DFT results

* Y2ScIrIn3Sn2 in No. 38: LDA (remark: doubtful: it includes the strain energy of another functional's geometry) E_form -0.66 eV per atom